DFT results

Tb(SeO3)F (space group P21/m) / r²SCAN shifted to the HSE06 gap / refractive index at long wavelengths: 1.70 / electronic permittivity: 2.88 / refractive index at 589 nm: 1.72 / birefringence at long wavelengths: 0.180 / birefringence at 589 nm: 0.194 / Abbe number: 44
Ti2Co2BiSb (space group Pm) / r²SCAN shifted to the HSE06 gap / refractive index at long wavelengths: 4.34 / electronic permittivity: 18.9 / refractive index at 589 nm: 8.14 / birefringence at long wavelengths: 0.007 / birefringence at 589 nm: 0.119 / onset of direct absorption at 1 per μm: 1.85 eV
Ag2BO2F (space group Cmcm) / r²SCAN shifted to the HSE06 gap / refractive index at long wavelengths: 1.82 / electronic permittivity: 3.30 / refractive index at 589 nm: 1.86 / birefringence at long wavelengths: 0.045 / birefringence at 589 nm: 0.047 / onset of direct absorption at 1 per μm: 3.32 eV
Rb2NaCoF6 (space group Immm) / r²SCAN+U shifted to the HSE06 gap / refractive index at long wavelengths: 1.50 / electronic permittivity: 2.26 / refractive index at 589 nm: 1.52 / Abbe number: 44 / onset of direct absorption at 1 per μm: 5.02 eV / calculated onset above band gap: 0.94 eV
GaF3·3H2O (space group R3m) / r²SCAN+rVV10 shifted to the HSE06 gap / refractive index at long wavelengths: 1.44 / electronic permittivity: 2.06 / refractive index at 589 nm: 1.44 / birefringence at long wavelengths: 0.054 / birefringence at 589 nm: 0.054 / Abbe number: 100
LiBa2CoH6 (space group P-3m1) / r²SCAN shifted to the HSE06 gap / refractive index at long wavelengths: 2.41 / electronic permittivity: 5.81 / refractive index at 589 nm: 2.79 / birefringence at long wavelengths: 0.060 / birefringence at 589 nm: 0.107 / onset of direct absorption at 1 per μm: 1.85 eV
CrZrTiO6 (space group P42nm) / r²SCAN+U shifted to the HSE06 gap / refractive index at long wavelengths: 2.53 / electronic permittivity: 6.41 / refractive index at 589 nm: 3.09 / birefringence at long wavelengths: 0.067 / birefringence at 589 nm: 0.329 / onset of direct absorption at 1 per μm: 1.75 eV
CaYAsSe (space group R3m) / r²SCAN+rVV10 shifted to the HSE06 gap / refractive index at long wavelengths: 2.85 / electronic permittivity: 8.10 / refractive index at 589 nm: 3.53 / birefringence at long wavelengths: 0.108 / birefringence at 589 nm: 0.267 / onset of direct absorption at 1 per μm: 1.93 eV
Y-type hexaferrite BaZnFe6O11 / r²SCAN+U shifted to the HSE06 gap / refractive index at long wavelengths: 2.19 / electronic permittivity: 4.80 / refractive index at 589 nm: 2.30 / birefringence at long wavelengths: 0.034 / birefringence at 589 nm: 0.040 / Abbe number: 14
Rb2NaPuO4 (space group P2/m) / r²SCAN shifted to the HSE06 gap / refractive index at long wavelengths: 1.84 / electronic permittivity: 3.39 / refractive index at 589 nm: 1.88 / birefringence at long wavelengths: 0.197 / birefringence at 589 nm: 0.213 / Abbe number: 30
Pb2MgNpO8 (space group Cmmm) / r²SCAN shifted to the HSE06 gap / refractive index at long wavelengths: 2.16 / electronic permittivity: 4.64 / refractive index at 589 nm: 2.23 / birefringence at long wavelengths: 0.166 / birefringence at 589 nm: 0.171 / Abbe number: 20
RbAu2F7 (space group C2/c) / r²SCAN shifted to the HSE06 gap / refractive index at long wavelengths: 1.64 / electronic permittivity: 2.67 / refractive index at 589 nm: 1.66 / birefringence at long wavelengths: 0.195 / birefringence at 589 nm: 0.215 / Abbe number: 32
NaCuMnSe2 (space group P3m1) / r²SCAN shifted to the HSE06 gap / refractive index at long wavelengths: 2.49 / electronic permittivity: 6.20 / refractive index at 589 nm: 2.75 / birefringence at long wavelengths: 0.083 / birefringence at 589 nm: 0.108 / onset of direct absorption at 1 per μm: 1.81 eV
Ba3CdRe2O9 (space group P-3m1) / r²SCAN shifted to the HSE06 gap / refractive index at long wavelengths: 3.07 / electronic permittivity: 9.44 / birefringence at long wavelengths: 1.298 / birefringence at 589 nm: 1.388 / onset of direct absorption at 1 per μm: 1.34 eV / calculated onset above band gap: 0.09 eV
Tl2NdPmSe4 (space group P2/m) / r²SCAN+rVV10 shifted to the HSE06 gap / refractive index at long wavelengths: 2.73 / electronic permittivity: 7.47 / refractive index at 589 nm: 3.00 / birefringence at long wavelengths: 0.043 / birefringence at 589 nm: 0.055 / onset of direct absorption at 1 per μm: 2.65 eV
K3TeF7 (space group Cm) / r²SCAN shifted to the HSE06 gap / refractive index at long wavelengths: 1.51 / electronic permittivity: 2.27 / refractive index at 589 nm: 1.53 / birefringence at long wavelengths: 0.012 / birefringence at 589 nm: 0.014 / Abbe number: 37